Crystal & Symmetry & Case & Method & Remark & Result \\
\hline
SiC & P63mc & cleavage on the (10-10) plane, 6H polytype, a cut that shares one atomic plane's atoms between the two sides, with Si and C outermost on both sides & r2SCAN+rVV10 on r2SCAN geometries & not checked against measurements; may depend on the slab's thickness & relaxed work of separation (both faces together, in the 1×1 cell) 7.28 J/m² \\
CH$_4$ adsorbed on the clean GaP(110) surface & - & intact molecule, surface coverage 0.80 nm^-2 & ωB97M-V//r2SCAN+rVV10 & the same calculation in r2SCAN+rVV10 missed its lab check & adsorption energy (negative if bound) -0.23 eV \\
glassy GeO$_2$ & - & one H2O molecule, at rest in the lowest-energy site of one cell, centered 2.35 Å from the nearest atom of the pristine glass, shortest contact H–O 1.74 Å & r2SCAN+rVV10 & a learned potential made the glass & harmonic wavenumber of the guest with the glass held still (7th highest mode) 380 cm-1; harmonic wavenumber of the guest with the glass held still (8th highest mode) 280 cm-1; harmonic wavenumber of the guest with the glass held still (9th highest mode) 210 cm-1 \\
Fe & Im-3m & in shear on (123) along [11-1], other stresses relaxed & PBEsol & - & magnetic moment (per 1-atom cell, at 0% shear strain) 2.1 μB; magnetic moment (per 1-atom cell, at 1.4% shear strain) 2.1 μB; magnetic moment (per 1-atom cell, at 3.5% shear strain) 2.1 μB; magnetic moment (per 1-atom cell, at 7% shear strain) 2.11 μB; magnetic moment (per 1-atom cell, at 10.5% shear strain) 2.13 μB; magnetic moment (per 1-atom cell, at 14% shear strain) 2.17 μB \\
CO adsorbed on α-quartz SiO$_2$(10$\bar{1}$0) with 7.6 vicinal silanols per nm² & - & intact molecule, surface coverage 0.76 nm^-2 & r2SCAN+rVV10 & - & deformation energy of the surface 0.09 eV; deformation energy of the adsorbate 0.00 eV; interaction energy of the deformed adsorbate and surface -0.29 eV; nonlocal dispersion term of the adsorption energy -0.10 eV; zero-point energy change on adsorption 0.03 eV; highest harmonic wavenumber of the adsorbate 2222 cm-1 \\
elementary step SiHI* → SiH* + I* on the Si-terminated (210) surface of HfSi (cell with b < c < a) & - & - & r2SCAN+rVV10//rev-vdW-DF2 & the same calculation in rev-vdW-DF2 missed its lab check & activation barrier from the adsorbed reactant 0.16 eV \\
W diffusion along the Σ11 (113)[1-10] symmetric tilt grain boundary in bcc Mo & - & - & r²SCAN & this method missed its lab check & activation energy including any defect formation (along [1-10]) 2.34 eV; activation energy including any defect formation (along [33-2]) 2.58 eV; activation energy in the easiest direction minus the bulk's -2.38 eV; activation energy in the easiest direction minus the bulk's, plus the segregation energy -2.36 eV \\
a-GaZnO (Ga:Zn = 5:1) & - & O atom (bonded to 3 Ga; 3.57 Å from the defect) at interstitial H (charge -1; as a hydroxyl; nearest metals Ga at 2.5 Å, Zn at 2.5 Å, Ga at 2.6 Å, Ga at 2.7 Å and Ga at 2.9 Å) & LAK on r2SCAN geometries & such values missed their lab check; a learned potential made the glass; metals trap two of the electrons & quadrupole coupling C_Q of ¹⁷O 5.66 MHz \\